The reaction BuCCH → C6H10(HO)* (in which the surface's Si-O bond parts, with what it took from the surface in brackets; BuCCH = 1-hexyne) on amorphous SiO2 with 4.1 OH/nm² (1.45 nm² supercell) was studied in ωB97M-V//r²SCAN+rVV10 (remark: r2SCAN+rVV10 missed its lab check on barriers; one patch of a glass that a learned potential made; the slab has a lower form), where its ETS − EIS, with the adsorbed state as initial state (IS) equals 2.58 eV and its energy of the transition state with respect to the separated reactants equals 1.61 eV.